According to PET-OMAD-S (machine-learned potential), Ga2In2AlAs5 in Cm, #8 has a volume of 24.8 Å³ per atom.
According to DFT (PBEsol), BaPtGa in P63/mmc has an elastic constant C44 of 11.70 GPa, a Drude plasma energy (mean over directions) of 4.547 eV, a Drude plasma energy (in the basal plane) of 4.912 eV, a Drude plasma energy (along c) of 3.710 eV, a resistivity times mean free path, ρλ (mean over directions) of 14.76 10⁻¹⁶ Ω m² and a resistivity times mean free path, ρλ (in the basal plane) of 13.82 10⁻¹⁶ Ω m².
At the DD-r2SCANH level, AlGaB2N4 in Amm2, #38 (biaxially strained by -2.25% in the (001) plane) shows a calculated band gap of 4.87 eV.
At the GFN1-xTB (tight binding) level, Ti4MoC5 in I4/m, #87 shows a volume of 9.9 Å³ per atom.
At the rVV10 level, PtHf2SSe5 in P3m1, #156 shows a bulk modulus of 39 GPa.
At the DFT-LDA level, 4H-Ge (uniaxial strain ∥ [11-20]: -1.6%) shows an energy relative to the unstrained cell of 2.213 meV/atom and a uniaxial stress, positive in tension of -1.997 GPa.
At the PBEsol+U level, AuTaO3 in R-3c shows a volume of 12.0 Å³ per atom.
According to MACE-MPA-0 (machine-learned potential), KCu3O2 in P-3m1 (remark: without LO-TO splitting) has a highest zone-center phonon frequency of 583 cm⁻¹.